Calculated properties

[LDA] cubic intermetallic Pt3Al [Pm-3m]: electronic density of states near the Fermi level (within about 0.2 eV) = 0.649 states/eV per atom, average v_F = 3.949 10⁵ m/s
[HISS+SOC] orthorhombic intermetallic Ir2Ni [Immm]: electronic density of states near the Fermi level (within about 0.2 eV) = 0.755 states/eV per atom, average v_F = 4.426 10⁵ m/s
[PBEsol] tetragonal strontium manganese oxide Sr2MnO4 [I4/mmm], biaxially strained by -1.2% in the (100) plane (remark: not the ground state): electronic density of states near the Fermi level (within about 0.2 eV) = 0.161 states/eV per atom, DOS spin polarization near E_F = 99.49 %, maximum site-projected spin moment = 2.411 Bohr magnetons, strain-induced change in total energy = 3.390 meV/atom, ⟨σ_∥⟩ (tension positive) = -3.724 GPa; vs experiment: unstrained Sr2MnO4 (K2NiF4 type, I4/mmm): ordered moment = 2.42 μB (for Mn, along c, neutron diffraction)
[r2SCAN] La7Tl [Fm-3m]: electronic density of states near the Fermi level (within about 0.2 eV) = 1.340 states/eV per atom
[r²SCAN+D3(BJ)] trigonal tantalum oxide TaO2 [P-3m1]: electronic density of states near the Fermi level (within about 0.2 eV) = 0.711 states/eV per atom, average v_F = 3.074 10⁵ m/s
[r2SCAN] tetragonal magnesium rhodium aluminum silicide Mg2Rh4AlSi [P4/mmm]: electronic density of states near the Fermi level (within about 0.2 eV) = 0.171 states/eV per atom
[rVV10] Sc2GaP [Cmcm]: electronic density of states near the Fermi level (within about 0.2 eV) = 0.549 states/eV per atom
[mBEEF] orthorhombic hafnium ruthenium nitride HfRuN2 [Pmma]: electronic density of states near the Fermi level (within about 0.2 eV) = 0.387 states/eV per atom
[r2SCAN] orthorhombic intermetallic CoRh2Zn [Cmmm], using the IrRh2Zn cell parameters: electronic density of states near the Fermi level (within about 0.2 eV) = 0.954 states/eV per atom, average v_F = 3.586 10⁵ m/s, DOS spin polarization near E_F = -50.50 %, maximum site-projected spin moment = 2.225 Bohr magnetons
[PBEsol+D3(BJ)] tetragonal silver antimonide AgSb3 [P4/mmm], using the AgIn3 cell parameters: electronic density of states near the Fermi level (within about 0.2 eV) = 0.516 states/eV per atom, average v_F = 8.800 10⁵ m/s
[MS0] tetragonal niobium molybdenum nitride Nb3Mo3N4 [P4mm]: electronic density of states near the Fermi level (within about 0.2 eV) = 0.359 states/eV per atom
[r2SCAN] hexagonal tungsten vanadium silicide WVSi2 [P-6m2]: electronic density of states near the Fermi level (within about 0.2 eV) = 0.559 states/eV per atom, average v_F = 3.488 10⁵ m/s, ħω_p (directional average) = 4.318 eV, Drude ħω_p (ab-plane component) = 4.287 eV, Drude plasma energy ħω_p along the c axis = 4.378 eV, directionally averaged resistivity–mean free path product = 12.36 10⁻¹⁶ Ω m²
[rVV10] monoclinic HfZrSe2Te2 [Pm]: electronic density of states near the Fermi level (within about 0.2 eV) = 0.198 states/eV per atom, Voigt–Reuss–Hill shear modulus = 19.75 GPa, Hill Young's modulus E_H = 49.00 GPa, VRH Poisson's ratio = 0.240
[HSE06] La2NCl [R-3m], on the lattice of La2CCl: electronic density of states near the Fermi level (within about 0.2 eV) = 0.280 states/eV per atom, average v_F = 3.813 10⁵ m/s
[LDA] tetragonal intermetallic MgMoAu2 [P4/mmm]: electronic density of states near the Fermi level (within about 0.2 eV) = 0.492 states/eV per atom, average v_F = 5.671 10⁵ m/s
[MS2] Cr3Si-type Ti3Pt: electronic density of states near the Fermi level (within about 0.2 eV) = 1.214 states/eV per atom